Task: estimate the r2SCAN meta-GGA result for Al substituting for Co at the coincidence interface of Si-terminated CoSi2(111) with bcc Ta(110) (one solute atom per 1.22 nm², matched at 5:8 surface cells, rotated by 24.7°, Ta strained by 0.5% and -1.5%) (remark: not checked against measurements; an idealized interface, with no sites tried inside the Ta; the conductor would break within itself first).
Answer: free-surface segregation energy from a substitutional site in bulk CoSi₂ (negative if bound), solute on the CoSi₂ fracture surface -1.82 eV

Task: estimate the r2SCAN meta-GGA result for Ti substituting for Si at the coincidence interface of Si-terminated CoSi2(111) with N-terminated WC-type TaN(0001) (one solute atom per 0.86 nm², matched at 7:12 surface cells, rotated by 10.9°, TaN strained by -2.2% and -2.2%) (remark: not checked against measurements; an idealized interface, with no sites tried inside the TaN; a lower structure may exist; the clean interface may be only metastable; the conductor would break within itself first; the fracture surfaces are metastable).
Answer: free-surface segregation energy from a substitutional site in bulk CoSi₂ (negative if bound), solute on the CoSi₂ fracture surface -0.29 eV